- Cs2 O4 Sc1 Y1 (P3̄m1): GGA-PBEsol elastic stiffness coefficient c13 36.94 GPa, elastic stiffness coefficient c33 176.4 GPa, elastic stiffness coefficient c44 27.30 GPa, polycrystalline Poisson's ratio ν (Hill average) 0.283, longitudinal wave velocity of the polycrystalline aggregate 5.255 km s⁻¹, transverse sound velocity v_t of the polycrystalline aggregate 2.890 km s⁻¹
- Ge2 O6 Ti1 (P3̄1m): r²SCAN elastic stiffness coefficient c13 155.1 GPa, elastic stiffness coefficient c33 345.9 GPa, elastic stiffness coefficient c44 175.1 GPa, polycrystalline Poisson's ratio ν (Hill average) 0.252, longitudinal wave velocity of the polycrystalline aggregate 8.918 km s⁻¹, transverse sound velocity v_t of the polycrystalline aggregate 5.138 km s⁻¹
- Zr8FeCoZn2 (I4/mmm): r²SCAN elastic stiffness coefficient c13 85.29 GPa, elastic stiffness coefficient c33 141.6 GPa, elastic stiffness coefficient c44 62.36 GPa, maximum atom-resolved spin moment 1.622 μB, polycrystalline Poisson's ratio ν (Hill average) 0.303, longitudinal wave velocity of the polycrystalline aggregate 5.019 km s⁻¹
- Ag2 I6 Te1 (R3̄): rVV10 elastic stiffness coefficient c13 15.11 GPa, elastic stiffness coefficient c33 27.73 GPa, elastic stiffness coefficient c44 7.74 GPa, polycrystalline Poisson's ratio ν (Hill average) 0.332
- Br1 H1 Se1 Ti1 (R3m): r²SCAN+D3(BJ) elastic stiffness coefficient c13 8.55 GPa, elastic stiffness coefficient c33 45.57 GPa, elastic stiffness coefficient c44 9.50 GPa, polycrystalline Poisson's ratio ν (Hill average) 0.256
- Hf1 Pt2 S6 (P3̄1m): DFT-LDA elastic stiffness coefficient c13 24.44 GPa, elastic stiffness coefficient c33 35.39 GPa, elastic stiffness coefficient c44 1.62 GPa, polycrystalline Poisson's ratio ν (Hill average) 0.381
- AlGaN2 (P3m1): r²SCAN elastic stiffness coefficient c13 100.3 GPa, elastic stiffness coefficient c33 397.7 GPa, elastic stiffness coefficient c44 107.2 GPa, polycrystalline Poisson's ratio ν (Hill average) 0.252, empirical Vickers hardness estimate 18.35 GPa, longitudinal wave velocity of the polycrystalline aggregate 8.789 km s⁻¹
- Ag1 Al1 Cd2 Se4 (I4̄2m): DFT-LDA elastic stiffness coefficient c13 56.89 GPa, elastic stiffness coefficient c33 71.12 GPa, elastic stiffness coefficient c44 22.03 GPa, polycrystalline Poisson's ratio ν (Hill average) 0.386, longitudinal wave velocity of the polycrystalline aggregate 3.928 km s⁻¹, transverse sound velocity v_t of the polycrystalline aggregate 1.694 km s⁻¹
- Au1 C2 K1 N2 (R3̄m): GGA-PBEsol elastic stiffness coefficient c13 17.19 GPa, elastic stiffness coefficient c33 73.75 GPa, elastic stiffness coefficient c44 0.97 GPa, polycrystalline Poisson's ratio ν (Hill average) 0.395
- Be3 Hg2 S4 Se1 (I4̄m2): GGA-PBEsol elastic stiffness coefficient c13 62.79 GPa, elastic stiffness coefficient c33 122.3 GPa, elastic stiffness coefficient c44 44.28 GPa, polycrystalline Poisson's ratio ν (Hill average) 0.302, longitudinal wave velocity of the polycrystalline aggregate 4.675 km s⁻¹, transverse sound velocity v_t of the polycrystalline aggregate 2.489 km s⁻¹
- Ni5 Pd1 (P6̄2m): GGA-PBEsol elastic stiffness coefficient c13 153.0 GPa, elastic stiffness coefficient c33 357.9 GPa, elastic stiffness coefficient c44 58.78 GPa, maximum atom-resolved spin moment 0.703 μB, polycrystalline Poisson's ratio ν (Hill average) 0.348, longitudinal wave velocity of the polycrystalline aggregate 5.688 km s⁻¹
- C1 Mn1 Y1 (P4₂/mmc): r²SCAN (remark: not the ground state) elastic stiffness coefficient c13 51.67 GPa, elastic stiffness coefficient c33 178.0 GPa, elastic stiffness coefficient c44 60.00 GPa, maximum atom-resolved spin moment 2.920 μB, polycrystalline Poisson's ratio ν (Hill average) 0.235, longitudinal wave velocity of the polycrystalline aggregate 6.276 km s⁻¹